At the r2SCAN on HSE06 geometries level, Al on Si's site next to interstitial Co in diamond cubic Si (Fd-3m) (charge 0, spin 1, about C3v symmetry, nucleus: Si with 4 Si at 2.34 to 2.39 Å and 1 Co at 2.47 Å, 2.47 Å from the atom with the most spin, mean of 3 alike) (remark: the isotropic part lacks core polarization) shows an isotropic hyperfine interaction with the ²⁹Si nucleus of -9.01 MHz and an A<sub>dip</sub>(²⁹Si) (A∥ = A<sub>iso</sub> + 2A_dip) of 1.16 MHz.